DFT results

Crystal  Space group  Case  Theory  Remark  Result  experiment
Sn4HfSe10  No. 164  +1.5% equibiaxial strain in (0001)  GLLB-SC  -  calculated smallest direct gap 1.577 eV  -
CoIrSc4  No. 123  -  optPBE-vdW  -  spin polarisation near the Fermi level 9.35 %; largest spin moment on one atom 0.760 μB  -
Fe3RuTi4  No. 139  pressure: 4 GPa  DFT-r2SCAN  -  change in volume -1.821 %  -
BaRhIrSn2  P4/nmm  -  DFT (LDA)  doubtful: the k-mesh, or the interpolation on it, may be too coarse  density of states within about 0.2 eV of the Fermi level 0.679 states/eV per atom  -
Rb2K2TeSe  No. 74  -  MACE-MPA-0 (machine-learned potential)  -  energy of formation -1.06 eV per atom  -
Cd5MgS2Te4  No. 156  -  DFT-HSE06  -  volume 31.5 Å³ per atom  -
Ga2AuRh4Fe  No. 123  +3% biaxial (001) strain at constant perpendicular cell length  PBEsol+DMFT  -  largest lasting moment of a d shell in the paramagnet 2.963 μB; largest instantaneous moment of a d shell 3.103 μB  -
PtSnNbS6  No. 156  -  DFT-HSE06  doubtful: it includes the strain energy of another functional's geometry  energy of formation -0.61 eV per atom  -
NbOBrI2  No. 12  -0.5% equibiaxial strain in (010)  r²SCAN+D3(BJ)  -  volume 29.1 Å³ per atom  -
ZrHfO2Se2  No. 25  -  DFT-PBEsol  -  lattice constant a 3.930 Å; lattice constant b 3.943 Å; lattice constant c 7.564 Å; density 6.512 g/cm³; mean distance to the nearest neighbour 2.219 Å; shortest distance from Hf to its first shell of neighbours 1.972 Å  -
Pd2Ni  No. 12  pressure: 16 GPa  PBEsol+DMFT  -  calculated band gap 0.00 eV  -
Sn2MgPb2Te5  No. 166  -  DFT-PBEsol  doubtful: the gap is so narrow that the bands may be inverted  hole mass (harmonic mean over directions) 0.096 m_e  -
Cu2NbTi3  No. 123  -  DFT-HSE06  doubtful: it includes the strain energy of another functional's geometry  energy of formation 0.08 eV per atom  -
Pd2ZrLi  No. 194  -  DFT-HSE06  without LO-TO splitting  top optical phonon 442 cm⁻¹  -
beta-HgS  F-43m  +3.6% uniaxial strain along [110]  AM05  -  reflectance at 589 nm 30.80 %; refractive index at 589 nm 3.164; extinction coefficient at 589 nm 0.975; refractive index at 193 nm 2.113; extinction coefficient at 193 nm 1.171  unstrained HgS (F-43m): refractive index = 3.37 (at 589 nm, 4-coordinate polymorph)
Co2FeZr2  No. 71  -  EAM (force field)  -  bulk modulus 179 GPa  -
HfH2Se2  C2/m  -  r²SCAN+D3(BJ)  doubtful  volume 21.0 Å³ per atom  -
Ga3Al3Sb2PAs3  Cm  +3% uniaxial strain along [100], other dimensions held  vdW-DF3-opt2  -  calculated band gap 0.75 eV  -
Ga2F3  C2/m  -  DFT-r2SCAN  doubtful: two programs disagree under PBEsol  calculated smallest direct gap 3.024 eV  -
AlMo4Ti5  No. 123  -  DFT-HSE06  -  density of states within about 0.2 eV of the Fermi level 0.937 states/eV per atom  -
C6H17AsN2O5  No. 2  -  r²SCAN+D3(BJ)  doubtful: the cell isn't fully relaxed  energy of formation -0.49 eV per atom  -
GaAg2ZnLa4  No. 166  -  SevenNet-l3i5 (machine-learned potential)  -  shear modulus (Hill average) 15.39 GPa; Young's modulus (Hill average) 41.67 GPa; elastic constant C11 71.65 GPa; elastic constant C12 37.49 GPa; elastic constant C13 34.00 GPa; elastic constant C33 72.34 GPa  -
ZnMn2CrO6  R3  +1.5% biaxial strain in the (0001) plane  DFT-HSE06  doubtful: the cell's symmetry or starting geometry may have kept it from a lower structure  calculated band gap 0.00 eV  -
Pt2Si3  P-3m1  -  DFT-PBEsol  -  volume 15.8 Å³ per atom  -